Q: What does HSE06 ΔSCF on r²SCAN+rVV10 geometries give for a surface Zn atom (bonded to 4 O; 1.3 Å below the adsorbate-free surface's top heavy atom; one of 2 alike) beside intact adsorbed BF3 on ZnO(0001) (wurtzite, hydroxylated, 5.6 bridging OH/nm²) (0.92 nm⁻² coverage) (remark: its lab check passed, but had no case like this; the slab has an unscreened polarization field; the slab's own field lowers the top's lines by roughly 0.2 eV against the substrate's; its calibration, in a metal, may not carry over; a bond of the surface opens)?
A: The EB(Zn 2p3/2) (adsorbate-free surface E_vac = 0, calibrated to one experimental line) is 1024.51 eV.